Compound	Symmetry	Functional	Result
Cu3Cr4S8	R3m	r2SCAN	ρλ along the worst axis 69.6 ×10⁻¹⁶ Ω m²; spin polarization P of the electric current 89 %
IrZn2	I4/mmm, #139	r2SCAN	ρλ along the worst axis 13.5 ×10⁻¹⁶ Ω m²
CaLa5Mg6	Cmmm, #65	r2SCAN	ρλ along the worst axis 30.9 ×10⁻¹⁶ Ω m²; spin polarization P of the electric current 5 %
Sc4RhPdGa2	R-3m, #166	r2SCAN	ρλ along the worst axis 12.6 ×10⁻¹⁶ Ω m²